First-principles data

At the a dielectric-dependent hybrid+SOC level, the BaSnO₃/BaHf₀.₇₅Ti₀.₂₅O₃ heterojunction, strained to BaSnO₃ (001) (remark: this method failed a lab check: barrier for electrons) shows a conduction band offset ΔE_c (positive if lower in BaSnO₃) of 1.646 eV.